{"formula": "isolated slab with 8 metal-atom layers built from bulk P42/nmc Hf₀.₅Zr₀.₅O₂ in the (100) orientation", "case": "3 NH₃ adsorbed on each side of the slab per 37 Å² cell, Hf and Zr on alternating planes, indexed to a 3.6 × 3.6 × 5.2 Å bulk cell", "xc": "r²SCAN+rVV10", "remark": "not checked against measurements", "surface energy per unit area (mean of both faces, relative to the crystal and free NH3 at 0 K) [J m⁻²]": 0.35, "excess energy over the bulk monoclinic (P21/c) polymorph and free NH₃ molecules at 0 K [meV per cation]": 195.7, "parent-crystal ΔE vs. bulk monoclinic (P21/c) [meV per cation]": 94.5}